Calculated properties

crystal; symmetry; case; method; remark; result
clean Ru(0001) surface; -; "band of the skeletal bend at C bonded to O and W (mixed with the skeletal bend at W bonded to four C and four Ru; the higher in wavenumber of 2 such; 2 modes per cell) at the reacting site after the step W(CO)5* → W(CO)4* + CO* (earlier: W(CO)6 dissociates at its bond to CO), cell area 1.0 nm²"; r²SCAN+rVV10; "such values missed their lab check in r2SCAN+rVV10; the product may have lower forms"; intensity-weighted centroid of the harmonic frequencies 503 cm⁻¹
hydroxylated (101) face of α-cristobalite SiO₂ with 4.9 OH nm⁻² present as single silanols; -; band of the Si-O stretch of OH bonded to Hf and Si (one mode per cell) at the reacting site after the step O-HfBr3* + NH3 → O-HfBr2(NH2)* + HBr (earlier: HfBr4 binds at O-H and loses Br as HBr), cell area 1.6 nm²; r²SCAN+rVV10; "such values missed their lab check in r2SCAN+rVV10; the product may have lower forms"; "band position (harmonic approximation) 830 cm⁻¹; ν̃_harm with H replaced by ²H 847 cm⁻¹"
clean (-111) surface of HfO₂ in the monoclinic phase; -; "band of the Si-Cl stretch of Cl bonded to Hf and Si (mixed with the symmetric Si-Cl stretch of Cl bonded to Si; skeletal bend at Si bonded to three Cl and O; one mode per cell) at the reacting site after the step SiCl4 → SiCl3* + Cl*, cell area 1.3 nm²"; DFT (PBEsol); "such values missed their lab check in r2SCAN+rVV10; the product may have lower forms"; band position (harmonic approximation) 474 cm⁻¹
amorphous Si₃N₄ with surface NH₂ (4.3 nm⁻²) and NH (4.3 nm⁻²); -; "band of the Si-N stretch of NH2 bonded to Si (mixed with the motion of the slab's own bonds; the higher in wavenumber of 2 such; 4 modes per cell) at the reacting site before the step N-H* + SiMe3(NMe2) → N-SiMe3* + HNMe2, cell area 1.2 nm²"; rev-vdW-DF2; "such values missed their lab check in r2SCAN+rVV10; one small patch, and a learned potential made the glass"; intensity-weighted centroid of the harmonic frequencies 845 cm⁻¹
clean silicon (100) surface with p(2×2) dimer buckling; -; "band of the skeletal bend at CH bonded to two C and Hf (the lower in wavenumber of 2 such; 2 modes per cell) at the reacting site after the step HfCp(NMe2)3 → Hf(C5H5)(NMe2)2* + NMe2*, cell area 1.2 nm²"; r²SCAN+rVV10; the product may have lower forms; "intensity-weighted centroid of the harmonic frequencies 624 cm⁻¹; ν̃_harm with H replaced by ²H 555 cm⁻¹"
wurtzite AlN; P63mc; B on Al's site next to Zr on Al's site, charge +1, C1 symmetry, local vibrational mode: the highest of 3 found about its light atoms, in a phonon gap; DFT (r2SCAN); "its lab check passed, but had no case like this; the structure may be metastable in r2SCAN; the defect has a further local mode, which wasn't calculated"; harmonic wavenumber ν̃ 608 cm⁻¹
HfZrO4; Pc; Si on Hf's site next to Si on Hf's site, polar orthorhombic phase, Hf and Zr in alternate (001) planes, charge 0, C1 symmetry, local vibrational mode: the highest of 3 found about its light atoms, mostly of atoms other than the defect's Si and Si; HSE06 at r²SCAN's lattice; "its lab check passed, but had no case like this; may lie within the host's longitudinal optical band"; ω_harm (96-site cell, 1 k-point) 833 cm⁻¹
zinc-blende InP; -; (Mg(In) + Hᵢ) complex, charge 0, C3v symmetry, local vibrational mode: the 3rd highest of 8, 2-fold degenerate; HSE06 at r²SCAN's lattice; the cell may be too small; ω_harm (64-site cell, 1 k-point) 387 cm⁻¹
clean Cu(111) surface; -; "band of the antisymmetric deformation of CH3 bonded to N (the lower in wavenumber of 2 such; one mode per cell) at the reacting site after the step SiMe3(NMe2) → SiMe3* + NMe2*, cell area 0.9 nm²"; r²SCAN+rVV10; "such values missed their lab check in r2SCAN+rVV10; the product may have lower forms"; "band position (harmonic approximation) 1406 cm⁻¹; ν̃_harm with H replaced by ²H 1009 cm⁻¹"
alpha-Ge; -; (Si(Ge) + Fᵢ) complex, at the measured lattice, charge -1, C3v symmetry, local vibrational mode: the 2nd highest of 2, 2-fold degenerate; DFT (r2SCAN); "the cell may be too small; may depend on the cell's size and k-points"; "harmonic wavenumber ν̃ 406 cm⁻¹; harmonic vibrational frequency with silicon-30 substituted for the defect's silicon-28 atom 395 cm⁻¹"
2H-WSe₂; P6₃/mmc, No. 194; (O(Se) + P(Se)) complex, 2H polytype, at the measured lattice, charge 0, C1 symmetry, local vibrational mode: the 2nd highest of 7; DFT (PBEsol); -; harmonic wavenumber ν̃ 490 cm⁻¹
zinc-blende GaAs; -; (O(As) + Sn(Ga)) complex, charge 0, C3v symmetry, local vibrational mode: the only one, 2-fold degenerate; HSE06 at r²SCAN's lattice; -; ω_harm (64-site cell, 1 k-point) 407 cm⁻¹
OH-terminated amorphous InGaZnO₄ (6.9 OH nm⁻²); -; "band of the skeletal bend at Si bonded to Cl, two O and Si (mixed with the symmetric Si-Cl stretch of Cl bonded to Si; one mode per cell) at the reacting site after the step O-Si(SiCl3)Cl2* + H2O → O-Si(SiCl3)Cl(OH)* + HCl (earlier: Si2Cl6 binds at O-H and loses Cl as HCl; SiCl3 = trichlorosilyl), cell area 1.2 nm²"; DFT (PBEsol); "such values missed their lab check in r2SCAN+rVV10; one small patch, and a learned potential made the glass; another conformer than in r2SCAN+rVV10; the product may have lower forms"; band position (harmonic approximation) 418 cm⁻¹
bixbyite In₂O₃; -; (N(O) + Sn(In)) complex, charge +1, C1 symmetry, local vibrational mode: the only one; DFT (r2SCAN); "its lab check passed, but had no case like this; may lie within the host's longitudinal optical band"; "harmonic wavenumber ν̃ 654 cm⁻¹; harmonic frequency ω with nitrogen-15 substituted for the defect's nitrogen-14 atom 643 cm⁻¹; harmonic LVM frequency (one oxygen close to the defect as ¹⁸O instead of ¹⁶O) 649 cm⁻¹"
clean Ir(111) surface; -; band of the Ir-O stretch of O bonded to Ir and Mo (2 modes per cell) at the reacting site after the step MoO2Cl2 → MoO2Cl* + Cl*, cell area 1.0 nm²; DFT (PBEsol); "such values missed their lab check in r2SCAN+rVV10; the product may have lower forms"; intensity-weighted centroid of the harmonic frequencies 378 cm⁻¹
clean Al(111) surface; -; "band of the skeletal bend at C bonded to O and Ru (mixed with the skeletal bend at Ru bonded to three Al and six C; symmetric Ru-C stretch of C bonded to O and Ru; the 2nd highest in wavenumber of 3 such; 2 modes per cell) at the reacting site after the step Ru(dmbd)(CO)3 → Ru(dmbd)(CO)2* + CO* (dmbd = 2,3-dimethylbutadiene), cell area 1.1 nm²"; r²SCAN+rVV10; "such values missed their lab check in r2SCAN+rVV10; the product may have lower forms"; "intensity-weighted centroid of the harmonic frequencies 453 cm⁻¹; ν̃_harm with H replaced by ²H 453 cm⁻¹"
corundum (Al₂O₃); -; (C(Al) + Mg(Al)) complex, charge -1, C1 symmetry, local vibrational mode: the highest of 2, mainly a stretch of O-C; PBEsol at r²SCAN's lattice; its lab check passed, but had no case like this; harmonic wavenumber ν̃ 1140 cm⁻¹
cubic Sc₂O₃; -; N(O) defect, charge -1, C1 symmetry, local vibrational mode: the only one; HSE06 at r²SCAN's lattice; "its lab check passed, but had no case like this; may lie within the host's longitudinal optical band"; harmonic wavenumber ν̃ 746 cm⁻¹
cubic Y₂O₃; Ia-3, No. 206; (Si(Y) + Vac(O)) complex, charge -3, C1 symmetry, local vibrational mode: the only one, mainly a stretch of O-Si; HSE06 at r²SCAN's lattice; its lab check passed, but had no case like this; harmonic wavenumber ν̃ 721 cm⁻¹
alpha-CaF₂; -; (O(F) + Vac(F)) complex, charge -1, C2v symmetry, local vibrational mode: the highest of 3; DFT (r2SCAN); -; "harmonic wavenumber ν̃ 477 cm⁻¹; harmonic vibrational frequency with ¹⁸O substituted for ¹⁶O at the defect O atom 459 cm⁻¹"
hydroxylated monoclinic ZrO2(-111), with 4.5 bridging OH per nm²; -; "band of the Zr-O stretch of O bonded to Hf and Zr (mixed with the antisymmetric Zr-O stretch of O bonded to Hf and three Zr; one mode per cell) at the reacting site before the step O-H* + O-HfCl3* → (O)2HfCl2* + HCl (earlier: HfCl4 binds at O-H and loses Cl as HCl), 1.3 nm² cell"; DFT (PBEsol); "such values missed their lab check in r2SCAN+rVV10; less sure, as it couples to atoms that were held"; band position (harmonic approximation) 577 cm⁻¹
B1 MgO; -; (Na(Mg) + Hᵢ) complex, charge 0, Cs symmetry, local vibrational mode: the highest of 3, mainly a stretch of O-H; PBEsol at r²SCAN's lattice; -; harmonic wavenumber ν̃ 3394 cm⁻¹
Mo(110) with O occupying threefold hollows at half-monolayer coverage, (2×1); -; "band of the umbrella of CH3 bonded to N (mixed with the antisymmetric deformation of CH3 bonded to N; 2 modes per cell) at the reacting site after the step SiMe3(NMe2) → SiMe3* + NMe2*, cell area 1.1 nm²"; rev-vdW-DF2; "such values missed their lab check in r2SCAN+rVV10; the product may have lower forms"; intensity-weighted centroid of the harmonic frequencies 1359 cm⁻¹
hexagonal La2O3; P-3m1; Al on La's site next to Zr on La's site, charge +1, C1 but nearly Cs symmetry, further mode above the host's phonon bands: the only one, largest on an O with 1 Zr, 3 La and 3 O as neighbours; DFT (r2SCAN); -; harmonic wavenumber ν̃ 567 cm⁻¹
wurtzite GaN; -; (B(Ga) + Sc(Ga)) complex, charge +1, Cs symmetry, local vibrational mode: the highest of 8, mainly a stretch of N-B; PBEsol at r²SCAN's lattice; -; harmonic wavenumber ν̃ 994 cm⁻¹
clean Co(0001) surface; -; "band of the C-C stretch of CH bonded to two C (mixed with the bend of CH bonded to two C and Co; the 4th highest in wavenumber of 4 such; one mode per cell) at the reacting site after the step aniline → NHPh* + H* (aniline dissociates at a bond to H), cell area 0.8 nm²"; rev-vdW-DF2; "such values missed their lab check in r2SCAN+rVV10; the product may have lower forms"; band position (harmonic approximation) 914 cm⁻¹
beta-Ga₂O₃; C2/m, No. 12; (Mg(Ga) + Si(Ga)) complex, charge 0, at a 6-fold site of Ga and a 4-fold site of Ga, C1 symmetry, local vibrational mode: the 3rd highest of 4, mainly a stretch of O-Si; PBEsol at r²SCAN's lattice; its lab check passed, but had no case like this; harmonic wavenumber ν̃ 837 cm⁻¹